First-principles data

At the r2SCAN+rVV10//rev-vdW-DF2 level, atomic Cl adsorbed on Al-terminated Al3Ta(110) precovered with 17.2 Al per nm² (1.4 nm² cell) (remark: the same calculation in rev-vdW-DF2 missed its lab check on clean surfaces) shows an adsorption energy (negative if bound) of -3.85 eV and a change in adsorption energy from the clean surface (positive if weaker) of 0.07 eV.